Simulation summary

an unsupported 8-cation-layer HfO₂ (011) slab cleaved from the monoclinic P21/c phase (NH₃ adsorbed on both faces, 3 per 37 Å² on each) was studied in r2SCAN+rVV10 (remark: not checked against measurements; sensitive to the arrangement of H), where its average bond length d of OH with 1 cation neighbor on the higher-vacuum-level side equals 2.12 Å and its mean QTAIM charge of OH bonded to 1 cation at the surface with the higher vacuum energy level equals -0.72 e.